Calculated properties

When RbLiZnS<sub>2</sub> [No. 119] is calculated with r2SCAN + spin-orbit coupling, the SO split-off energy is 0.074 eV, the valence-band spin splitting is 0.00 meV and the spin splitting of the conduction band is 0.00 meV.
When Fr2USe4 [I4/mmm] is calculated with r2SCAN + spin-orbit coupling, the SO split-off energy is 0.17 eV, the valence-band spin splitting is 0.00 meV, the α (VB spin splitting) is 0.00 eV Å, the spin splitting of the conduction band is 0.00 meV and the k-linear conduction-band spin-splitting coefficient is 0.00 eV Å.
When potassium astatide [No. 225] is calculated with r2SCAN + spin-orbit coupling, the SO split-off energy is 3.07 eV, the valence-band spin splitting is 0.00 meV, the α (VB spin splitting) is 0.00 eV Å, the spin splitting of the conduction band is 0.00 meV and the k-linear conduction-band spin-splitting coefficient is 0.00 eV Å.
When Ca<sub>2</sub>ZnSb<sub>2</sub> [No. 14] is calculated with r2SCAN + spin-orbit coupling, the SO split-off energy is 0.65 eV, the valence-band spin splitting is 0.00 meV, the α (VB spin splitting) is 0.00 eV Å, the spin splitting of the conduction band is 0.00 meV and the k-linear conduction-band spin-splitting coefficient is 0.00 eV Å.
When BaCa<sub>5</sub>Te<sub>6</sub> [No. 12] is calculated with r2SCAN + spin-orbit coupling, the SO split-off energy is 0.86 eV, the valence-band spin splitting is 0.00 meV, the α (VB spin splitting) is 0.00 eV Å, the spin splitting of the conduction band is 0.00 meV and the k-linear conduction-band spin-splitting coefficient is 0.00 eV Å.
We ran r2SCAN + spin-orbit coupling on antiperovskite Sr<sub>3</sub>SbN [No. 221] and found that its SO split-off energy is 0.10 eV, its valence-band spin splitting is 0.00 meV, its α (VB spin splitting) is 0.00 eV Å, its spin splitting of the conduction band is 0.00 meV and its k-linear conduction-band spin-splitting coefficient is 0.00 eV Å.
We ran r2SCAN + spin-orbit coupling on La<sub>3</sub>BeScS<sub>7</sub> [No. 173] and found that its SO split-off energy is 0.12 eV, its valence-band spin splitting is 21 meV and its spin splitting of the conduction band is 0.00 meV.
When Cs<sub>5</sub>NbO<sub>4</sub>F<sub>2</sub> [No. 38] is calculated with r2SCAN + spin-orbit coupling, the SO split-off energy is 0.053 eV, the valence-band spin splitting is 1 meV and the spin splitting of the conduction band is 0.00 meV.
When Na2PtH2F8 [C2/m] is calculated with r2SCAN + spin-orbit coupling, the SO split-off energy is 0.69 eV, the valence-band spin splitting is 0.00 meV, the α (VB spin splitting) is 0.00 eV Å, the spin splitting of the conduction band is 0.00 meV and the k-linear conduction-band spin-splitting coefficient is 0.00 eV Å.
When K<sub>2</sub>SiCl<sub>6</sub> [No. 225] is calculated with r2SCAN + spin-orbit coupling, the SO split-off energy is 0.071 eV, the valence-band spin splitting is 0.00 meV, the α (VB spin splitting) is 0.00 eV Å, the spin splitting of the conduction band is 0.00 meV and the k-linear conduction-band spin-splitting coefficient is 0.00 eV Å.
When MgZnSe<sub>2</sub> [No. 8] is calculated with r2SCAN + spin-orbit coupling, the SO split-off energy is 0.37 eV, the valence-band spin splitting is 0.00 meV and the spin splitting of the conduction band is 0.00 meV.
When CuScTe<sub>2</sub> [No. 156] is calculated with r2SCAN + spin-orbit coupling, the SO split-off energy is 0.68 eV, the valence-band spin splitting is 0.00 meV, the α (VB spin splitting) is 0.18 eV Å and the spin splitting of the conduction band is 0.00 meV.
We ran r2SCAN + spin-orbit coupling on LiCuGa<sub>2</sub>Te<sub>4</sub> [No. 82] and found that its SO split-off energy is 0.59 eV, its valence-band spin splitting is 0.00 meV, its α (VB spin splitting) is 0.16 eV Å, its spin splitting of the conduction band is 0.00 meV and its k-linear conduction-band spin-splitting coefficient is 0.28 eV Å.
We ran r2SCAN + spin-orbit coupling on RbBaPaO<sub>4</sub> [No. 107] and found that its SO split-off energy is 1.25 eV, its valence-band spin splitting is 78 meV, its α (VB spin splitting) is 0.39 eV Å, its spin splitting of the conduction band is 49 meV and its k-linear conduction-band spin-splitting coefficient is 0.17 eV Å.
When C12H30Cl3CoN6 [R-3] is calculated with r2SCAN + spin-orbit coupling, the SO split-off energy is 0.10 eV, the valence-band spin splitting is 0.00 meV, the α (VB spin splitting) is 0.00 eV Å, the spin splitting of the conduction band is 0.00 meV and the k-linear conduction-band spin-splitting coefficient is 0.00 eV Å.
We ran r2SCAN + spin-orbit coupling on MgCd<sub>3</sub>Te<sub>4</sub> [No. 215] and found that its SO split-off energy is 0.82 eV, its valence-band spin splitting is 0.00 meV and its spin splitting of the conduction band is 0.00 meV.
When LaAc5P6 [C2/m] is calculated with r2SCAN + spin-orbit coupling, the SO split-off energy is 0.22 eV, the valence-band spin splitting is 0.00 meV, the α (VB spin splitting) is 0.00 eV Å, the spin splitting of the conduction band is 0.00 meV and the k-linear conduction-band spin-splitting coefficient is 0.00 eV Å.
We ran r2SCAN + spin-orbit coupling on SrCaSe<sub>2</sub> [No. 166] and found that its SO split-off energy is 0.40 eV, its valence-band spin splitting is 0.00 meV, its α (VB spin splitting) is 0.00 eV Å, its spin splitting of the conduction band is 0.00 meV and its k-linear conduction-band spin-splitting coefficient is 0.00 eV Å.
When MgAgAs-type ScAuSn is calculated with r2SCAN + spin-orbit coupling, the SO split-off energy is 0.61 eV, the valence-band spin splitting is 0.00 meV, the spin splitting of the conduction band is 9 meV and the k-linear conduction-band spin-splitting coefficient is 0.30 eV Å.
We ran r2SCAN + spin-orbit coupling on C<sub>20</sub>H<sub>20</sub>CuF<sub>6</sub>N<sub>4</sub>P [No. 82] and found that its SO split-off energy is 0.11 eV, its valence-band spin splitting is 7 meV and its spin splitting of the conduction band is 0.00 meV.
When Ca<sub>4</sub>SeS<sub>3</sub> [No. 13] is calculated with r2SCAN + spin-orbit coupling, the SO split-off energy is 0.19 eV, the valence-band spin splitting is 0.00 meV, the α (VB spin splitting) is 0.00 eV Å, the spin splitting of the conduction band is 0.00 meV and the k-linear conduction-band spin-splitting coefficient is 0.00 eV Å.
When CaAl2Si2-type BaMg<sub>2</sub>As<sub>2</sub> [No. 164] is calculated with r2SCAN + spin-orbit coupling, the SO split-off energy is 0.29 eV, the valence-band spin splitting is 0.00 meV, the α (VB spin splitting) is 0.00 eV Å, the spin splitting of the conduction band is 0.00 meV and the k-linear conduction-band spin-splitting coefficient is 0.00 eV Å.
When Hg<sub>3</sub>BeTe<sub>4</sub> [No. 215] is calculated with r2SCAN + spin-orbit coupling, the SO split-off energy is 0.79 eV, the valence-band spin splitting is 0.00 meV and the spin splitting of the conduction band is 0.00 meV.
When Be<sub>2</sub>TeSe [No. 122] is calculated with r2SCAN + spin-orbit coupling, the SO split-off energy is 0.70 eV, the valence-band spin splitting is 0.00 meV, the α (VB spin splitting) is 0.06 eV Å and the spin splitting of the conduction band is 0.00 meV.
When MgHg<sub>3</sub>Se<sub>4</sub> [No. 121] is calculated with r2SCAN + spin-orbit coupling, the SO split-off energy is 0.26 eV, the valence-band spin splitting is 0.00 meV, the α (VB spin splitting) is 0.11 eV Å and the spin splitting of the conduction band is 0.00 meV.
We ran r2SCAN + spin-orbit coupling on SrCaTeSe [No. 160] and found that its SO split-off energy is 0.70 eV, its valence-band spin splitting is 0.00 meV and its spin splitting of the conduction band is 0.00 meV.
When KLiTe [No. 129] is calculated with r2SCAN + spin-orbit coupling, the SO split-off energy is 0.76 eV, the valence-band spin splitting is 0.00 meV, the α (VB spin splitting) is 0.00 eV Å, the spin splitting of the conduction band is 0.00 meV and the k-linear conduction-band spin-splitting coefficient is 0.00 eV Å.
We ran r2SCAN + spin-orbit coupling on CuInTeS [No. 9] and found that its SO split-off energy is 0.18 eV, its valence-band spin splitting is 61 meV, its α (VB spin splitting) is 1.1 eV Å, its spin splitting of the conduction band is 32 meV and its k-linear conduction-band spin-splitting coefficient is 1.2 eV Å.
We ran r2SCAN + spin-orbit coupling on AcTeCl [No. 129] and found that its SO split-off energy is 1.00 eV, its valence-band spin splitting is 0.00 meV, its α (VB spin splitting) is 0.00 eV Å, its spin splitting of the conduction band is 0.00 meV and its k-linear conduction-band spin-splitting coefficient is 0.00 eV Å.
We ran r2SCAN + spin-orbit coupling on Sc<sub>4</sub>C<sub>3</sub> [No. 220] and found that its SO split-off energy is 0.011 eV, its valence-band spin splitting is 0.00 meV and its spin splitting of the conduction band is 0.00 meV.
When CaY<sub>2</sub>Te<sub>4</sub> [No. 74] is calculated with r2SCAN + spin-orbit coupling, the SO split-off energy is 0.88 eV, the valence-band spin splitting is 0.00 meV, the α (VB spin splitting) is 0.00 eV Å, the spin splitting of the conduction band is 0.00 meV and the k-linear conduction-band spin-splitting coefficient is 0.00 eV Å.
We ran r2SCAN + spin-orbit coupling on K<sub>2</sub>MgSiSe<sub>4</sub> [No. 121] and found that its SO split-off energy is 0.20 eV, its valence-band spin splitting is 0.00 meV and its spin splitting of the conduction band is 0.00 meV.